DFT results

Within PBEsol, a two-dimensional crystal of CrGeTe3 (in-plane strain: -2.4%, biaxial) is found to have a distance between the outermost atomic planes of 3.503 Å and a maximum distance from Te to its first-shell neighbors of 2.709 Å.

Within PBEsol, a two-dimensional crystal of Mg2H2O3 (in-plane strain: +3%, biaxial) is found to have a distance between the outermost atomic planes of 6.375 Å, a minimum distance from O to its nearest neighbors of 0.969 Å and a maximum distance from O to its first-shell neighbors of 2.184 Å.

A sheet of H2ZnO2 (+2% biaxial strain in its plane) was studied in PBEsol, where its distance between the outermost atomic planes equals 3.937 Å, its minimum distance from Zn to its nearest neighbors equals 2.121 Å and its maximum distance from Zn to its first-shell neighbors equals 2.121 Å.

A sheet of C (-0.5% uniaxial strain in its plane, at right angles to a shortest lattice vector) was studied in PBE, where its distance between the outermost atomic planes equals 0.000 Å.

A sheet of H2CdO2 (-2% biaxial strain in its plane) was studied in PBEsol, where its distance between the outermost atomic planes equals 4.197 Å, its minimum distance from Cd to its nearest neighbors equals 2.287 Å and its maximum distance from Cd to its first-shell neighbors equals 2.287 Å.

Within PBE, a sheet of PtPdSe2S2 (+0.8% biaxial strain in its plane) (remark: doubtful: the cell may not be fully relaxed) is found to have a distance between the outermost atomic planes of 6.062 Å.